Simulation summary

We ran ωB97X-D3(BJ) on gaseous ReO(NMe2) (name: (dimethylamido)oxorhenium) and found that its zero-point energy is 2.322 eV.
We ran r2SCAN-D4/SMD//B3LYP-D4 with no outer waters on [Zn(H<sub>2</sub>O)<sub>6</sub>]²⁺ + NH<sub>3</sub> ⇌ [Zn(NH<sub>3</sub>)(H<sub>2</sub>O)<sub>5</sub>]²⁺ + H<sub>2</sub>O in water (remark: the same calculation in ωB97M-V/SMD missed its lab check; the method's mean absolute error on like measurements is 8.8 log units) and found that its log10 of the binding constant at 25 °C is 5.4.